{"compound": "Ba4MnO4N", "space_group": "P4/nmm, #129", "method": "DFT-r2SCAN", "maximum on-site magnetic moment [μB]": 3.23, "volume magnetization μ0M [T]": 0.00, "ferromagnetic stabilization energy relative to the lowest competing magnetic order [meV per magnetic atom]": -97}
{"compound": "Rb2FeO3", "space_group": "C2/m", "method": "r2SCAN+U", "maximum on-site magnetic moment [μB]": 3.01, "volume magnetization μ0M [T]": 0.00, "ferromagnetic stabilization energy relative to the lowest competing magnetic order [meV per magnetic atom]": -83}